Calculated properties

## unsupported 6-cation-layer Hf0.5Zr0.5O2 (100) slab cleaved from the antipolar Pbca phase, indexed with a = 10.0 Å, b = 5.2 Å, c = 5.1 Å, alternating Hf/Zr layers, coverage of 1 HF per 27 Å² surface cell on each side
one-shot HSE06 on r²SCAN+rVV10 orbitals and geometries results
remark: not checked against measurements; sensitive to the arrangement of H; the k-mesh can miss a band edge
electron affinity from the bulk CBM, averaged over both surfaces: 3.29 eV

## unsupported 12-cation-layer (011) slab cleaved from ferroelectric o-ZrO2 (Pca21), polar along c, each face carrying 3 H2O per 38 Å² cell, with 1 H⁺ fewer on the positive face and 1 more on the negative face
one-shot HSE06 on r²SCAN+rVV10 orbitals and geometries results
remark: not checked against measurements; some molecules are loosely bound and turn easily; sensitive to the arrangement of H; the k-mesh can miss a band edge
EA (bulk band edge, positive polar face): 1.20 eV
E_vac − E_CBM(bulk) at the negative polar face: 1.77 eV